Simulation summary

ordered AgGa<sub>0.25</sub>Al<sub>0.75</sub> (space group No. 12) | r2SCAN | shortest Ag–Ga bond length: 2.76 Å | shortest Ag–Al bond length: 2.78 Å